First-principles data

Task: estimate the HSE06 ΔSCF on r2SCAN+rVV10 geometries result for an O atom (in C5H13O2Si; bonded to C and Si; one of 2 alike) of the adsorbed product of the step N-H* + Si(nPr)(OMe)3 → N-Si(nPr)(OMe)2* + MeOH on (0001) face of beta-Si3N4 bearing 6.0 NH2 and 6.0 NH species per square nanometre (surface coverage 0.67 nm⁻²) (remark: its lab check passed, but had no case like this; the product may have lower forms).
Answer: O 1s core-electron binding energy (CEBE) from the adsorbate-free substrate's vacuum level on a scale anchored to one measured line 536.33 eV